compound, space group, system, theory, remark, result
Mg4TeSe2S, No. 115, substitutional nitrogen on the sulfur site, r2SCAN+rVV10 with HSE06 band edges, further charges may be stable, (-/0) charge transition level above the VBM 0.62 eV; (-/0) charge transition level below the CBM 2.25 eV
m-hafnium oxide, -, substitutional zirconium on the hafnium site adjacent to substitutional zirconium on the hafnium site, PBE0, -, (-/0) charge transition level above the VBM 5.88 eV
CuP2Se, No. 61, substitutional bromine on the selenium site, HSE06 hybrid DFT, further charges may be stable, (-/0) charge transition level above the VBM 0.73 eV; (-/0) charge transition level below the CBM 0.73 eV
IGZO, No. 10, "antisite gallium on the zinc sublattice adjacent to the indium vacancy, an ordered alloy", HSE06 hybrid DFT, Ga_Zn–v_In can rearrange into a lower defect, (2-/-) charge transition level above the VBM 1.25 eV; (2-/-) charge transition level below the CBM 1.73 eV
orthorhombic silicon diarsenide, No. 55, "substitutional selenium on the arsenic site, site 4h at 0.05 0.89 0.5", r2SCAN+rVV10 with HSE06 band edges, further charges may be stable, (-/+) charge transition level above the VBM 1.43 eV; (-/+) charge transition level below the CBM 0.07 eV
ordered Mg0.25Cd0.75O, No. 47, "substitutional lithium on the cadmium site, site 2t at 0.5 0.5 0.24", HSE06 hybrid DFT, -, (-/0) charge transition level above the VBM 0.01 eV; (-/0) charge transition level below the CBM 1.27 eV
calcium fluoride, No. 225, substitutional oxygen on the fluorine site adjacent to a native fluorine interstitial, PBE0, O_F–F_i(+1) has rearranged away from the named sites, (0/+) charge transition level above the VBM 2.07 eV
barium hexafluoroarsenate, No. 1, "substitutional silicon on the arsenic site, site 1a at 0.9 0.67 0.74", r2SCAN+rVV10 with HSE06 band edges, further charges may be stable, (-/0) charge transition level above the VBM 4.38 eV; (-/0) charge transition level below the CBM 3.67 eV
4H-silicon carbide, No. 186, substitutional boron on the silicon site adjacent to substitutional germanium on the silicon site, r2SCAN meta-GGA, -, (-/0) charge transition level above the VBM 0.10 eV
yttrium scandium nitride (YSc5N6), No. 12, hydrogen interstitial defect, r2SCAN with HSE06 band edges, -, (0/+) charge transition level above the VBM 0.95 eV; (0/+) charge transition level below the CBM 0.00 eV
strontium trisulfide, No. 113, "substitutional fluorine on the sulfur site, site 4e at 0.18 0.68 0.47", HSE06 hybrid DFT, -, (0/+) charge transition level above the VBM 0.49 eV; (0/+) charge transition level below the CBM 2.10 eV; (-/0) charge transition level above the VBM 0.87 eV; (-/0) charge transition level below the CBM 1.71 eV
orthorhombic scandium tungstate, -, "oxygen vacancy, site 8d at 0.24 0.32 0.49", r2SCAN with HSE06 band edges, -, (+/2+) charge transition level above the VBM 3.56 eV; (+/2+) charge transition level below the CBM 2.19 eV; (0/+) charge transition level above the VBM 3.68 eV; (0/+) charge transition level below the CBM 2.07 eV
gallium nitride, -, substitutional carbon on the nitrogen site adjacent to the gallium vacancy, HSE06 hybrid DFT, C_N–v_Ga(+4) can rearrange into a lower defect; C_N–v_Ga(+2) can rearrange into a lower defect; C_N–v_Ga can rearrange into a lower defect, (2+/4+) charge transition level above the VBM 0.50 eV; (2+/4+) charge transition level below the CBM 2.70 eV
4M-yttrium fluoroselenide, -, "substitutional oxygen on the fluorine site, site 2e at 0.55 0.25 0.04", HSE06 hybrid DFT, -, (-/0) charge transition level above the VBM 0.04 eV; (-/0) charge transition level below the CBM 3.01 eV
wurtzite-stannite copper cadmium germanium sulfide, -, antisite cadmium on the copper sublattice, HSE06 hybrid DFT, -, (0/+) charge transition level above the VBM 1.65 eV; (0/+) charge transition level below the CBM 0.02 eV
ZnSiSb2, No. 122, antisite antimony on the zinc sublattice, HSE06 hybrid DFT, further charges may be stable, (+/2+) charge transition level above the VBM 0.25 eV; (+/2+) charge transition level below the CBM 0.93 eV; (-/+) charge transition level above the VBM 0.76 eV; (-/+) charge transition level below the CBM 0.41 eV